DFT results

compound & symmetry & theory & total magnetic moment per atom [μ_B/atom] \\
\hline
Li2 P2 Y1 & I4/mmm, No. 139 & r²SCAN & 0.00 \\
Ac1 B1 O3 & Pnma, No. 62 & r²SCAN & 0.00 \\
Ag2 As3 Li7 & Imm2, No. 44 & HSE06 & 0.00 \\
Hg1 In4 Sr6 & P4/mmm, No. 123 & r²SCAN & 0.00 \\